Na_i in cuprite (Cu2O) (in the most stable geometry along its diffusion pathway) was studied in r2SCAN (remark: not checked against measurements), where its lowest principal value of the force dipole tensor at defect charge q = +1, Fermi level at the top of the valence band (positive when it dilates the crystal) equals -1.8 eV, its intermediate principal value of the force dipole tensor (elastic dipole, positive for dilation of the crystal) in the +1 charge state, E_F at the valence band top equals -1.5 eV and its largest elastic dipole eigenvalue at charge +1, Fermi energy at the valence-band maximum (positive if the lattice expands) equals 3.4 eV.